Calculated properties

1. cubic ZrCo₅ intermetallic in F4̄3m, cubic: r2SCAN+rVV10 net spin moment 1.27 Bohr magnetons per atom